First-principles data

We ran DFT (PBEsol) on CoIr2PdGe4 (space group Pm) and found that its D(E) averaged from about 0.2 eV below to about 0.2 eV above EF is 0.361 states/eV per atom.

We ran r2SCAN meta-GGA on MoWCo4Ni2 (space group Cmmm) (biaxially strained by -1.2% in the (010) plane) and found that its D(E) averaged from about 0.2 eV below to about 0.2 eV above EF is 1.064 states/eV per atom, its strain energy per atom is 3.939 meV per atom and its average in-plane stress (σxx + σyy)/2 (tensile > 0) is -4.856 GPa.

We ran DFT-LDA on Ge7Sn (space group P-43m) and found that its D(E) averaged from about 0.2 eV below to about 0.2 eV above EF is 0.024 states/eV per atom, its polycrystalline shear modulus in the Voigt-Reuss-Hill approximation is 47.68 GPa, its isotropic Young's modulus in the Voigt–Reuss–Hill (VRH) scheme is 115.6 GPa, its elastic tensor component C11 is 114.5 GPa, its elastic tensor component C12 is 43.07 GPa and its elastic tensor component C44 is 57.85 GPa.

When Sc2GeSe (space group Cmcm) is calculated with DFT (PBEsol), the D(E) averaged from about 0.2 eV below to about 0.2 eV above EF is 0.446 states/eV per atom.

We ran rSCAN on TiIrGa (space group P63/mmc) and found that its D(E) averaged from about 0.2 eV below to about 0.2 eV above EF is 0.555 states/eV per atom.

When TaWIr3Co3 (space group Amm2) (at 10 GPa) is calculated with HSE06 hybrid DFT, the D(E) averaged from about 0.2 eV below to about 0.2 eV above EF is 0.148 states/eV per atom, the electron spin polarization in an energy window around EF is 28.62 % and the largest single-site spin moment (m_max) is 1.742 Bohr magnetons.

When V7Ru (space group I4/mmm) (-1.5% uniaxial strain along [001]) is calculated with SOGGA11, the D(E) averaged from about 0.2 eV below to about 0.2 eV above EF is 1.242 states/eV per atom, the strain energy per atom is 2.181 meV per atom and the stress along the uniaxial loading direction (positive for tension) is -3.017 GPa.

When CeCu2Si2 (space group I4/mmm) is calculated with r2SCAN meta-GGA (remark: doubtful), the D(E) averaged from about 0.2 eV below to about 0.2 eV above EF is 1.046 states/eV per atom.